DFT (r2SCAN) predicts that LaPd2Si3 in P6/mmm has an atomic volume of 17.2 Å3/atom.